Calculated properties

When B6N5P in Cm (-2% biaxial strain in the (010) plane) is calculated with DFT-r2SCAN, the electron effective mass is 0.42 m_e.
We ran DFT-PBE on ordered Sc1.5Al1.5YN4 in Cm, No. 8 (-0.8% biaxial strain in the (010) plane) and found that its electron effective mass is 0.43 m_e.
When BaFI in P4/nmm, No. 129 (on the lattice of BaFBr) is calculated with PBE+D3, the electron effective mass is 0.42 m_e.
When MgHgZn3Te5 in R3m is calculated with PBE+D3, the electron effective mass is 0.07 m_e.
When Zr3Si3N8 in R3 (-4.5% biaxial strain in the (0001) plane, other dimensions held) is calculated with DFT-PBEsol, the electron effective mass is 1.16 m_e.
We ran DFT (LDA) on AlN3ScY in Imm2, No. 44 (+3.6% uniaxial strain along [001]) (remark: doubtful: the gap is so narrow that the bands may be inverted) and found that its electron effective mass is 0.29 m_e.
When AlInN6Sc4 in Pm, No. 6 is calculated with PW91 (remark: doubtful), the electron effective mass is 0.40 m_e.
We ran DFT-PBEsol on Pb2ZrTiO6 in P4mm (remark: doubtful) and found that its electron effective mass is 0.84 m_e.